Compound & Symmetry & System & Functional & Net p spin on the atom (in its PAW sphere) [electrons] \\
\hline
beta-Ga2O3 & C2/m & In on Ga's site next to a vacancy of Ga, charge -2, spin 1/2, on the Ga site with 4 O at a mean 1.84 Å and the Ga site with 6 O at a mean 2.00 Å, about Cs symmetry, nucleus: O with 4 Ga at 1.87 to 2.10 Å, 2.72 Å from the atom with the most spin, mean of 2 alike & HSE & 0.023 \\